Task: estimate the GGA-PBEsol result for La2ZrTiO7 (lanthanum zirconium titanium oxide) (No. 36) (-1% uniaxial deformation along [100]).
Answer: volume 13.5 Å³/atom

Task: estimate the PET-MAD-S 1.6 (machine-learned potential) result for PbGe2Te3 (No. 164) (+1% (0001) biaxial strain).
Answer: volume 29.7 Å³/atom

Task: estimate the PET-OMAD-S+D3(BJ) (machine-learned potential) result for Ga3AlP3As (No. 160) (+1% (0001) biaxial strain).
Answer: volume 20.5 Å³/atom

Q: What does r2SCAN meta-GGA give for Ti3NbSi8 (titanium niobium silicide) (No. 8)?
A: The volume is 14.3 Å³/atom.